DFT results

We ran a mean-field microkinetic model on RPBE//rev-vdW-DF2 (worse than guessing on published processes) on the three-pulse thermal ALD process for NiSi with Ni(CO)4 first, SiH4 second and H2 third on Ni- and Si-co-terminated NiSi(111) (doses: 10 Pa for 2 s then 100 Pa for 10 s then 100 Pa for 10 s, with 5 s purges) (remark: this model missed its lab check; growth from the precursor alone may be false; the model has no sink for the precursor's carbon, so any that stays limits growth; no growth of NiSi; that may be false, as this functional puts deposition too far uphill) and found that its net growth per cycle of nickel at a deposition temperature of 100 °C is 0.00 atoms/nm², its net growth per cycle of silicon at a deposition temperature of 100 °C is 0.00 atoms/nm², its net growth per cycle of nickel at a deposition temperature of 400 °C is 0.00 atoms/nm² and its net growth per cycle of silicon at a deposition temperature of 400 °C is 0.00 atoms/nm².

When thermal ALD of NiSi2 on Si-terminated NiSi2(111) from Ni(CH2CHCH2)Cp, then SiCl4, then H2 (doses: 10 Pa for 2 s then 100 Pa for 10 s then 100 Pa for 10 s, with 5 s purges) is calculated with a mean-field microkinetic model on rev-vdW-DF2 (worse than guessing on published processes) (remark: this model missed its lab check; growth from the precursor alone may be false; the model has no sink for the precursor's carbon, so any that stays limits growth; saturation is unsure, as dense layers rebuild the surface; self-limited growth, off the film's composition, with solid C favoured), the net growth per cycle of nickel at a deposition temperature of 400 °C is 1.4 atoms/nm² and the net growth per cycle of silicon at a deposition temperature of 400 °C is 0.55 atoms/nm².